First-principles data

## cesium dichloroiodide [R-3m, no. 166]
LDA results
mixing energy relative to CsCl3 and CsI3 in the R-3m structure: -141.4 meV/atom